Calculated properties

crystal, symmetry, theory, result, measured
Zr3Rh4Cd2, I4/mmm, r2SCAN+rVV10, mass density 9.56 g/cm3; energy above the lowest-energy combination of other phases 29 meV/atom; crystal binding energy relative to isolated atoms 5.54 eV/atom; density of states at the Fermi energy 0.53 per eV per atom, -
MgCN2, R-3m, DFT-r2SCAN, mass density 2.47 g/cm3; energy above the lowest-energy combination of other phases -317 meV/atom, -
CsSiN2H, Cmcm, r2SCAN+rVV10, mass density 3.88 g/cm3; energy above the lowest-energy combination of other phases 33 meV/atom; crystal binding energy relative to isolated atoms 4.31 eV/atom; density of states at the Fermi energy 0.08 per eV per atom, -
Hf4Rh4Hg3, I4mm, r2SCAN+rVV10, mass density 14.19 g/cm3; energy above the lowest-energy combination of other phases 95 meV/atom; crystal binding energy relative to isolated atoms 5.34 eV/atom; density of states at the Fermi energy 0.60 per eV per atom, -
Na2SnSe2, Pnma, r2SCAN+rVV10, mass density 3.98 g/cm3; energy above the lowest-energy combination of other phases 38 meV/atom; crystal binding energy relative to isolated atoms 3.16 eV/atom, -
InOI, Pmmn, r2SCAN+rVV10, mass density 5.91 g/cm3; energy above the lowest-energy combination of other phases 35 meV/atom; crystal binding energy relative to isolated atoms 3.61 eV/atom, -
ReRh2Ir, P6_3/mmc, DFT-r2SCAN, mass density 17.27 g/cm3; energy above the lowest-energy combination of other phases 77 meV/atom; crystal binding energy relative to isolated atoms 6.49 eV/atom; density of states at the Fermi energy 1.05 per eV per atom, -
Na2TiTeO6, R3, DFT-r2SCAN, mass density 4.26 g/cm3; energy above the lowest-energy combination of other phases -41 meV/atom; crystal binding energy relative to isolated atoms 4.74 eV/atom, -
LaRhSi, P4/nmm, DFT-PBE, mass density 6.97 g/cm3; energy above the lowest-energy combination of other phases 24 meV/atom; crystal binding energy relative to isolated atoms 5.78 eV/atom; density of states at the Fermi energy 0.59 per eV per atom, -
fluorite-type BaBr2, Fm-3m, r2SCAN+rVV10, mass density 4.39 g/cm3; energy above the lowest-energy combination of other phases 23 meV/atom; crystal binding energy relative to isolated atoms 4.26 eV/atom, "BaBr2 (Pnma): density 4781 kg/m³ (297 K), cohesive energy 4.04 eV per atom (heats of formation)"
GaAlPSe, R-3m, optB86b-vdW, mass density 3.77 g/cm3, -
PaIrSi3, I4mm, DFT-r2SCAN, mass density 9.99 g/cm3; energy above the lowest-energy combination of other phases 12 meV/atom; crystal binding energy relative to isolated atoms 6.18 eV/atom; density of states at the Fermi energy 0.58 per eV per atom, -
Ba3Sc4O9, R-3m, DFT-r2SCAN, mass density 5.31 g/cm3; energy above the lowest-energy combination of other phases -14 meV/atom, -
CsSiBr3, P2_1/m, r2SCAN+rVV10, mass density 3.68 g/cm3; energy above the lowest-energy combination of other phases 137 meV/atom; crystal binding energy relative to isolated atoms 3.14 eV/atom, -
BaRu2B2, I4/mmm, DFT-r2SCAN, mass density 6.63 g/cm3; crystal binding energy relative to isolated atoms 5.77 eV/atom; density of states at the Fermi energy 0.478 per eV per atom, -
KMgPO4·6H2O, Pmn2_1, DFT-r2SCAN, mass density 1.91 g/cm3; energy above the lowest-energy combination of other phases -6 meV/atom; crystal binding energy relative to isolated atoms 4.02 eV/atom, -